DFT results

Crystal & Space group & System & Functional & Remark & Result \\
\hline
discandium carbide & #164 & Ta substitutional on Sc, site fraction 1/18 & DFT-PBEsol & - & average DOS within approximately ±0.4 eV of the Fermi level 0.835 states/eV per atom \\
Ga$_4$Zn$_3$AuY$_2$ & #115 & - & hybrid DFT (HSE06) & - & average DOS within approximately ±0.4 eV of the Fermi level 0.269 states/eV per atom \\
WTaZr$_3$C$_5$ & #160 & vanadium substitutional on Zr (site 3 of 3), site fraction 1/12 & r²SCAN+SOC & - & average DOS within approximately ±0.4 eV of the Fermi level 0.228 states/eV per atom \\
Nb$_5$HfC$_3$N$_3$ & #156 & - & DFT-PBEsol & - & average DOS within approximately ±0.4 eV of the Fermi level 0.332 states/eV per atom \\
Cu$_5$Ni$_3$ & #65 & - & AM05 & doubtful: the average over energy may be far from the value at the Fermi level itself, and can even change the other way & average DOS within approximately ±0.4 eV of the Fermi level 1.083 states/eV per atom \\
YB6 & Pm-3m & - & WC & - & average DOS within approximately ±0.4 eV of the Fermi level 0.125 states/eV per atom \\
Ca2FeIrO6 & C2/m & neutral O vacancy (3-fold site), 40-atom cell & DFT (LDA) & not the ground state & average DOS within approximately ±0.4 eV of the Fermi level 0.617 states/eV per atom; near-E$_F$ spin polarization 19.37 %; cell spin magnetic moment 14.62 Bohr magnetons; largest local spin magnetic moment μ$_{spin}$ 3.317 Bohr magnetons \\
Sc2Rh5P2 & P4/mmm & - & optB88-vdW & - & average DOS within approximately ±0.4 eV of the Fermi level 0.532 states/eV per atom \\
In2AlAsSb2 & F222 & - & DFT (LDA) & - & average DOS within approximately ±0.4 eV of the Fermi level 0.409 states/eV per atom \\
Al$_8$NiSc$_2$ & #123 & neutral Ni-on-Sc antisite defect, 44 atoms per supercell & DFT-PBEsol & - & average DOS within approximately ±0.4 eV of the Fermi level 0.342 states/eV per atom \\
GeSi$_3$C & #166 & neutral C-on-Ge antisite defect, 40 atoms per supercell & DFT (LDA) & - & average DOS within approximately ±0.4 eV of the Fermi level 0.123 states/eV per atom \\
Nb$_2$CN & #156 & - & r²SCAN+SOC & - & average DOS within approximately ±0.4 eV of the Fermi level 0.380 states/eV per atom \\
C38-type manganese aluminum germanide & - & Mg substitutional on Al, site fraction 1/8 & DFT (r2SCAN) & - & average DOS within approximately ±0.4 eV of the Fermi level 0.349 states/eV per atom; near-E$_F$ spin polarization 22.95 %; cell spin magnetic moment 18.3 Bohr magnetons; largest local spin magnetic moment μ$_{spin}$ 2.590 Bohr magnetons \\
NbTiHf$_5$N$_7$ & #160 & - & DFT (r2SCAN) & - & average DOS within approximately ±0.4 eV of the Fermi level 0.335 states/eV per atom \\
CuTi$_4$Si$_4$ & #12 & - & DFT-PBEsol & - & average DOS within approximately ±0.4 eV of the Fermi level 0.481 states/eV per atom \\
Al$_{12}$RhRu & #38 & neutral Rh-on-Ru antisite defect, 56 atoms per supercell & hybrid DFT (HSE06) & - & average DOS within approximately ±0.4 eV of the Fermi level 0.266 states/eV per atom \\
Ti$_3$S & #63 & - & hybrid DFT (HSE06) & - & average DOS within approximately ±0.4 eV of the Fermi level 0.463 states/eV per atom \\
RhTiSc & #129 & Au substitutional on Rh, site fraction 1/8 & DFT-PBEsol & - & average DOS within approximately ±0.4 eV of the Fermi level 1.018 states/eV per atom \\
delta′-dititanium nitride & - & La substitutional on Ti, site fraction 1/20 & hybrid DFT (HSE06) & - & average DOS within approximately ±0.4 eV of the Fermi level 0.350 states/eV per atom \\
CrTaN & #157 & O substitutional on N (site 2 of 2), site fraction 1/9 & DFT-PBEsol & - & average DOS within approximately ±0.4 eV of the Fermi level 0.748 states/eV per atom \\
Al$_2$InIr$_3$ & #123 & Ga substitutional on In, site fraction 1/4 & WC & - & average DOS within approximately ±0.4 eV of the Fermi level 0.244 states/eV per atom \\
In2AlPAs2 & P-3m1 & - & TASK & - & average DOS within approximately ±0.4 eV of the Fermi level 0.374 states/eV per atom \\
FeGaN$_2$ & #115 & - & DFT-PBEsol & - & average DOS within approximately ±0.4 eV of the Fermi level 0.637 states/eV per atom \\
Ag$_2$MgCa$_3$ & #123 & neutral vacancy on the Ca sublattice (8-fold site), 24 atoms per supercell & DFT-PBEsol & - & average DOS within approximately ±0.4 eV of the Fermi level 0.713 states/eV per atom \\
CuTiB & #63 & - & SOGGA & - & average DOS within approximately ±0.4 eV of the Fermi level 0.324 states/eV per atom \\
NbZr$_5$C$_5$ & #12 & - & DFT-PBEsol & doubtful: it relaxed to a cell whose proportions differ from the given one's by over 8% & average DOS within approximately ±0.4 eV of the Fermi level 0.334 states/eV per atom \\
Ir$_4$Zr$_3$ & #148 & Zn substitutional on Ir (14-fold site), site fraction 1/16 & DFT-PBEsol & - & average DOS within approximately ±0.4 eV of the Fermi level 0.643 states/eV per atom \\
In$_7$Ir$_2$Ca & #139 & neutral vacancy on the Ir sublattice, 30 atoms per supercell & optB88-vdW & - & average DOS within approximately ±0.4 eV of the Fermi level 0.471 states/eV per atom \\
AlPtLu & #62 & neutral vacancy on the Lu sublattice, 24 atoms per supercell & DFT (r2SCAN) & - & average DOS within approximately ±0.4 eV of the Fermi level 0.424 states/eV per atom \\
Ta3Mn & Pm-3n & Nb substituting for Ta, 1 in 24 & hybrid DFT (HSE06) & - & average DOS within approximately ±0.4 eV of the Fermi level 0.793 states/eV per atom \\
cubic perovskite NbBaO$_3$ & - & Hf substitutional on Nb, site fraction 1/8 & vdW-DF & - & average DOS within approximately ±0.4 eV of the Fermi level 0.276 states/eV per atom \\
CuIr & #70 & - & r²SCAN+SOC & - & average DOS within approximately ±0.4 eV of the Fermi level 0.833 states/eV per atom \\